Simulation summary

The band of the antisymmetric C-H stretch of CH2 bonded to C and N (one mode per cell) at the reacting site after the step Si-H* + Hf(NEtMe)4 → Si-Hf(NEtMe)3* + HNEtMe on H/Si₀.₅Ge₀.₅(100)-(2×1) with two H per dimer (one on each atom) (1.2 nm² per periodic cell) was studied in r2SCAN+rVV10 (remark: one random arrangement of the alloy; the product may have lower forms), where its mean length of the stretching bonds equals 1.105 Å and its Cartesian force constant between the bond's two atoms (along the bond) equals 26.5 eV/Å².

Within ωB97X-D3(BJ), the gas-phase Mo(CH₂CHCHCH₂)₂ + Si₂H₆ → Mo(CH₂CHCHCH₂)₂(SiH₃)₂ oxidative addition transition state (triplet pathway) is found to have a Si-Si distance (breaking bond) of 2.46 Å, a Si-Si Mayer bond order (breaking bond) of 0.66, a Mo-Si distance (shorter forming bond) of 2.48 Å, a Mo-Si Mayer bond order (shorter forming bond) of 0.68, a Mo-Si distance (longer forming bond) of 3.05 Å and a Mo-Si Mayer bond order (longer forming bond) of 0.23.